First-principles data

[r2SCAN+rVV10] Cs4AuBr2Cl (space group P2/m): electron density-of-states effective mass = 1.1 m_0, effective density of states at the conduction band edge at 300 K = 2.8e+19 cm⁻³, energy offset of the second conduction band from the first = 0.38 eV, hole effective mass mh* = 4.1 m_0, mdh* = 4.1 m_0, effective density of states for holes at T = 300 K = 2.1e+20 cm⁻³
[r2SCAN+U] Ba4Mn3AmO12 (space group R-3m): electron density-of-states effective mass = 19 m_0, effective density of states at the conduction band edge at 300 K = 2.1e+21 cm⁻³, energy distance to the next-lowest conduction band with the same spin orientation = 0.00 eV, hole effective mass mh* = 21 m_0, mdh* = 11 m_0, effective density of states for holes at T = 300 K = 9.4e+20 cm⁻³
[r2SCAN+rVV10] CsCd4As3 (space group P4/mmm): electron density-of-states effective mass = 0.16 m_0, effective density of states at the conduction band edge at 300 K = 1.7e+18 cm⁻³, energy offset of the second conduction band from the first = 0.01 eV, hole effective mass mh* = 0.72 m_0, mdh* = 0.80 m_0, effective density of states for holes at T = 300 K = 1.8e+19 cm⁻³
[r2SCAN+rVV10] C3N3Cl3 (space group C2/c): electron density-of-states effective mass = 5.0 m_0, effective density of states at the conduction band edge at 300 K = 2.8e+20 cm⁻³, energy offset of the second conduction band from the first = 0.04 eV, hole effective mass mh* = 2.3 m_0, mdh* = 4.5 m_0, effective density of states for holes at T = 300 K = 2.4e+20 cm⁻³
[r2SCAN+U] spinel MnFe2O4 (space group Fd-3m): electron density-of-states effective mass = 1.6 m_0, effective density of states at the conduction band edge at 300 K = 5.1e+19 cm⁻³, energy distance to the next-lowest conduction band with the same spin orientation = 0.00 eV, opposite-spin CB edge relative to the overall CB minimum = 2.33 eV, hole effective mass mh* = 1.1 m_0, mdh* = 1.6 m_0
[r2SCAN+rVV10] C7H11Cl4N2Sb (space group C2/c): electron density-of-states effective mass = 7.5 m_0, effective density of states at the conduction band edge at 300 K = 5.1e+20 cm⁻³, energy offset of the second conduction band from the first = 0.14 eV, hole effective mass mh* = 4.5 m_0, mdh* = 7.2 m_0, effective density of states for holes at T = 300 K = 4.8e+20 cm⁻³
[DFT-r2SCAN] CsSeF6 (space group R-3m): electron density-of-states effective mass = 4.7 m_0, effective density of states at the conduction band edge at 300 K = 2.5e+20 cm⁻³, energy distance to the next-lowest conduction band with the same spin orientation = 0.05 eV, mdh* = 22 m_0, effective density of states for holes at T = 300 K = 2.6e+21 cm⁻³, ΔE to next VB (same spin) = 0.00 eV
[DFT-r2SCAN] ordered Hf0.5Zr0.5PtSn (space group Pm): electron density-of-states effective mass = 1.8 m_0, effective density of states at the conduction band edge at 300 K = 6.1e+19 cm⁻³, energy offset of the second conduction band from the first = 0.00 eV, hole effective mass mh* = 0.72 m_0, mdh* = 2.5 m_0, effective density of states for holes at T = 300 K = 9.6e+19 cm⁻³